Simulation summary

Q: What does DFT (r2SCAN) give for the (1 0 0) facet of MgPt5Al2 (I4/mmm, no. 139) (8.0 Å thick film)?
A: The mean distance to the nearest neighbour is 2.554 Å, the distance between the film's outermost nuclei is 6.452 Å and the shortest distance between two atoms is 2.459 Å.

Q: What does DFT (r2SCAN) give for the (1 1 0) facet of Mg3La4Y (P4/mmm, no. 123) (5.4 Å thick film)?
A: The mean distance to the nearest neighbour is 3.338 Å, the distance between the film's outermost nuclei is 3.734 Å and the shortest distance between two atoms is 3.276 Å.

Q: What does DFT (r2SCAN) give for the (100) surface of TiV3 (P4/nmm) (8.9 Å film)?
A: The mean distance to the nearest neighbour is 2.526 Å, the distance between the film's outermost nuclei is 7.483 Å and the shortest distance between two atoms is 2.394 Å.

Task: estimate the hybrid DFT (HSE06) result for the (11-20) surface of GaPbIO6 (P312) (5.2 Å film).
Answer: mean distance to the nearest neighbour 1.835 Å, distance between the film's outermost nuclei 4.311 Å and shortest distance between two atoms 1.752 Å

Task: estimate the DFT (PBEsol) result for a (110) slab of TaAuAg (~8 Å thick, outermost Ag replaced by Mg).
Answer: mean distance to the nearest neighbour 2.780 Å, height between the outermost atoms 6.384 Å and distance from a replaced site to the nearest atom of the rest of the film 2.773 Å

Task: estimate the DFT (PBEsol) result for a (001) slab of TiGe (~9 Å thick, outermost Ti replaced by Zr).
Answer: mean distance to the nearest neighbour 2.579 Å, height between the outermost atoms 7.776 Å and distance from a replaced site to the nearest atom of the rest of the film 2.633 Å

Task: estimate the hybrid DFT (HSE06) result for the (11-20) facet of potassium hexafluoroiridate(V) (KIrF6) (R-3m, no. 166) (7.6 Å thick film).
Answer: mean distance to the nearest neighbour 1.997 Å, distance between the film's outermost nuclei 6.720 Å and shortest distance between two atoms 1.854 Å

Q: What does DFT (r2SCAN) give for the (100) surface of Ti4Nb4Ir (I4/mmm) (9.6 Å film)?
A: The mean distance to the nearest neighbour is 2.692 Å, the distance between the film's outermost nuclei is 7.918 Å and the shortest distance between two atoms is 2.600 Å.